Cd₆S₅Te (R3, #146), +0.5% uniaxial deformation along [11̄00] / EV93 / electron band mass: 0.17 m0
WTa₄Se₁₀ (R3m, #160) / r2SCAN+rVV10 / formation energy: -0.9 eV/atom
AlMo₄GeC₂ (P6̄m2, #187) / PET-OMat-S (machine-learned potential) / incompressibility: 194 GPa
PtMnLaGe₂ (I4̄m2, #119), -1% (001) biaxial strain / DFT-PBEsol / DOS within ~0.4 eV of EF: 0.673 states/eV per atom / maximum atom-resolved spin moment: 3.240 μB / strain energy Es: 2.068 meV/atom / half-trace of the in-plane stress tensor (compression negative): -1.667 GPa
CoPtGeSi (P4mm, #99), lattice fixed to that of PtTiGeSi / DFT (LDA) / ⟨vF⟩: 2.999 10⁵ m/s / maximum atom-resolved spin moment: 0.000 μB
γ-elemental iron, -1% uniaxial deformation along [110] / MS-B86bl / magnetic moment per atom: 2.7 Bohr magnetons per atom [observed: Fe (fcc, Fm-3m): saturation moment per atom 2.5 μB (film, metastable fcc, epitaxial, high-spin, lattice constant 3.65 A)]
Ga₃Zn₃Cd₂ (R32, #155) / DFT-HSE06 / atomic volume: 19 Å3/atom
Hg₃CdTe₄ (Amm2, #38) / PET-OMat-S (machine-learned potential) / atomic volume: 37 Å3/atom
Al₆NiIr₃Co₂ (Pm, #6) / PET-OMat-S (machine-learned potential) / formation energy: -0.8 eV/atom
HfW₂ZrC₄ (C2/m, #12) / DFT-PBEsol / atomic volume: 11 Å3/atom
carbon disulphide (CS₂) (Cmce, #64), under 4 GPa / BEEF-vdW / lowest optical phonon frequency at Γ (imaginary shown as negative): 55.24 cm-1
C₅H₄N₂O₂ (P2₁/m, #11) / r2SCAN+D3(BJ)-ATM / formation energy: -0.3 eV/atom
Li₄La₄SiGe₃ (C2, #5), lattice fixed to that of La₄Zn₄SiGe₃ / PET-MAD-S 1.6 (machine-learned potential) / arithmetic mean of the Voigt and Reuss shear moduli: 22.62 GPa / Hill-averaged Young's modulus: 58.98 GPa / isotropic Poisson ratio (VRH): 0.304 / polycrystalline longitudinal sound velocity: 4.013 km/s / polycrystalline shear wave velocity: 2.130 km/s / Debye temperature (elastic): 249.1 K
InGa3Al4N8 (P3m1) / DFT-r2SCAN / electron band mass: 0.33 m0
Fe5Ge2 (Ibam), +1% biaxial strain in the (001) plane / PBEsol+DMFT / maximum PM-phase persistent d-shell moment: 2.014 μB / highest instantaneous on-site magnetic moment of the d electrons: 2.423 μB
Ru₂SrBaO₆ (Imm2, #44), -0.75% uniaxial deformation along [001] / PBEsol+DMFT / maximum PM-phase persistent d-shell moment: 1.126 μB / highest instantaneous on-site magnetic moment of the d electrons: 1.815 μB / quasiparticle mass enhancement 1/Z: 2.368
NbTaZn₄O₉ (P3c1, #158) / DFT-r2SCAN / electron band mass: 0.70 m0
GaCr₅V₆ (Immm, #71) / DFT-PBEsol / formation energy: -0.1 eV/atom
YFeCd5 (P4/mmm) / DFT-r2SCAN (remark: not the ground state; doubtful: the run may have ended in a false, metastable or unconverged electronic or spin state) / arithmetic mean of the Voigt and Reuss shear moduli: 21.78 GPa / Hill-averaged Young's modulus: 58.49 GPa
titanium(II) sulfide (TiS) (P6̄m2, #187), +1.6% (112̄0) biaxial strain / DFT-r2SCAN / lattice strain Δd/d0 of the (112̄0) planes: -1.037 %
AgPtIr₂Mo₄ (Pmm2, #25), +2.25% (001) biaxial strain / r2SCAN-L / DOS within ~0.2 eV of EF: 0.612 states/eV per atom
Ga₂MnPO₈ (Cmmm, #65) / DFT-HSE06 / maximum atom-resolved spin moment: 2.709 μB
molybdenum digermanide (MoGe₂) (Pnma, #62) / DFT-HSE06 / calculated bandgap: 0.0 eV [observed: MoGe2 (phase not stated): band gap 0 eV (metallic, no gap)]
BeCd₂S₂Se (Imm2, #44) / PET-MAD-S 1.6 (machine-learned potential) / atomic volume: 22 Å3/atom
SnHfSr₂S₆ (P4mm, #99) / DFT-PBEsol / formation energy: -1.3 eV/atom
Ta₂TiGe₆ (C222, #21), ε = +2.4% along [001], all other strain components zero / DFT-r2SCAN / DOS within ~0.2 eV of EF: 0.268 states/eV per atom / uniaxial normal stress (compression negative): 8.504 GPa
MgSn₂O₃ (Pmn2₁, #31), (001)-plane biaxial strain: +2%, cell clamped out of plane / LAK / electron band mass: 0.53 m0
InCu₄Au (Cmmm, #65), lattice fixed to that of AuAg₄In / AM05 / DOS within ~0.2 eV of EF: 0.324 states/eV per atom
Pb₃SnSSe₃ (I4mm, #107) / DFT-r2SCAN / crystal density: 7.350 g/cm3 / nearest-neighbor distance averaged over all atoms: 2.927 Å / a-axis length: 6.097 Å / c lattice constant: 12.27 Å / average Pb-site bond length (6 nearest neighbors): 3.061 Å
Cu₂Cd₄S₅O (C2/m, #12), lattice fixed to that of Ca₄Cu₂S₅O / PBEsol+DMFT / maximum PM-phase persistent d-shell moment: 0.024 μB / highest instantaneous on-site magnetic moment of the d electrons: 0.543 μB / quasiparticle mass enhancement 1/Z: 1.032
Ni₂UGe₂ (I4/mmm, #139) / SCAN+rVV10 / calculated bandgap: 0.0 eV [observed: band gap 0 eV (ThCr2Si2 type, a metal, no gap)]
cubic titanium(IV) sulfide, shear strain of +2.25% between the [001] and [110] directions / HSE12s / calculated bandgap: 0.2 eV [observed: unstrained TiS2 (P-3m1): band gap 0.2 eV (approximate, degenerate semiconductor)]